Formula	Symmetry	Case	Functional	Remark	Result
LaCu4Ga6	P-6m2, hexagonal	neutral vacancy on the copper sublattice (9-fold site), 33-atom supercell	DFT-r2SCAN	-	density of states within about 0.4 eV of the Fermi level 0.324 states/eV per atom
Mo12NiPtGa2	Fm-3, cubic	-	BEEF-vdW	-	volume 15.3 Å³/atom
Co4PdPt5Ni2	P1, triclinic	-	SevenNet-l3i5 (machine-learned potential)	-	volume 13.5 Å³/atom
In4Al2P3As3	P3m1, trigonal	iron at the aluminum position (site 1 of 2), on 1 of 8 sublattice sites	PBEsol+SOC	doubtful: the moment doesn't fit the electron count, so bands are partly filled on this k-mesh	net spin moment of the cell 4.765 μB; largest spin moment on one atom 3.392 μB; largest orbital moment on one atom, in size 0.109 μB
YSc2ZrSb2	I4mm, tetragonal	(100) surface plane, 6.2 Å thick film	DFT (LDA)	-	density of states within about 0.2 eV of the Fermi level 1.196 states/eV per atom
HfPtNi4	F-43m, cubic	manganese at the nickel position, on 1 of 16 sublattice sites	DFT-PBEsol	-	density of states within about 0.4 eV of the Fermi level 1.052 states/eV per atom; spin polarisation near the Fermi level 0.90 %; net spin moment of the cell 3.517 μB; largest spin moment on one atom 2.760 μB
Sr2ScBiO6	R-3, rhombohedral	-	DFT-PBEsol	without LO-TO splitting	highest zone-center phonon 695 cm-1
L21 TiCu2In	-	neutral antisite copper on the indium sublattice, vs. pure elements, 32 atoms/cell	DFT-r2SCAN	-	formation energy 0.26 eV